DFT results

SevenNet-l3i5 (machine-learned potential) gives CoFe₂ (P3̄m1) a ΔHf of -0.09 eV per atom. r²SCAN gives Ca2Rh3As (R-3m) (+1% biaxial strain in the (0001) plane, other dimensions held) a computed bandgap energy of 0.00 eV. LDA gives AlGa₄CuTe₈ (P4̄2m) (remark: doubtful: the gap is so narrow that the bands may be crossed or inverted) a computed minimum vertical band gap of 0.072 eV. HSE predicts that YAu (Cmcm) (remark: without LO-TO splitting) has a highest-frequency Γ mode without LO–TO splitting of 153 cm-1. CHGNet 0.3.0 (machine-learned potential) gives RbO2Cl (Cmcm) (+1.8% shear strain between [001] and [100]) a total energy per atom referenced to zero strain of 0.177 meV atom⁻¹ and a shear stress component of 0.142 GPa. r²SCAN predicts that Hf4InPtN2 (P-6m2) has a density of states within about 0.2 eV of the Fermi energy of 0.472 states/eV per atom. PET-OMAD-S (machine-learned potential) gives SrCN₂ (C2/m) a VRH shear modulus G of 14.16 GPa, a Young's modulus (Voigt–Reuss–Hill average) of 39.37 GPa, a frequency of the highest optical mode at Γ in the computed cell of 2011 cm-1, a ν_VRH of 0.391, a polycrystalline longitudinal sound velocity of 5.006 km s⁻¹ and a polycrystalline transverse sound velocity of 2.121 km s⁻¹. r²SCAN predicts that Hf₃C₂P (P3̄m1) has a lowest optical phonon frequency at Γ (imaginary shown as negative) of 101.0 cm-1. GGA-PBEsol predicts that MgNaBN₂ (I4̄m2) (uniaxially strained by -1.5% along [001]) has a lowest optical phonon frequency at Γ (imaginary shown as negative) of 167.1 cm-1, an orientationally averaged electronic relative permittivity εr,∞ of 3.107, a directionally averaged long-wavelength refractive index of 1.762 and an optical anisotropy Δn (ne − no) of 0.228. PET-OMat-S (machine-learned potential) gives In₅Mg₃Pd₄ (P4̄3m) a lowest optical phonon frequency at Γ (imaginary shown as negative) of 65.09 cm-1. HSEsol predicts that VK₂I₃F (Immm) has a largest atomic spin magnetic moment of 2.390 μB. LDA predicts that ZrCdSeO₆ (P312) has a cell volume per atom of 12.1 A^3/atom. GGA-PBEsol predicts that Zn₅S₂SeTe₂ (Cm) (+2% (001) biaxial strain) has a total energy per atom referenced to zero strain of 5.361 meV atom⁻¹ and an average in-plane stress (tensile positive) of 1.831 GPa. GGA-PBEsol predicts that Ni₂Ru₄NbTa (I4/mmm) has a density of states within about 0.2 eV of the Fermi energy of 0.838 states/eV per atom. N12 predicts that AlZnPdRh (P4mm) (at a pressure of 3 GPa) has a cell volume per atom of 13.4 A^3/atom. MACE-MPA-0 (machine-learned potential) predicts that BiGaO3 (Cm) (+2% biaxial strain in the (001) plane, other dimensions held) has a total energy per atom referenced to zero strain of 7.425 meV atom⁻¹ and an average in-plane stress (tensile positive) of 4.048 GPa.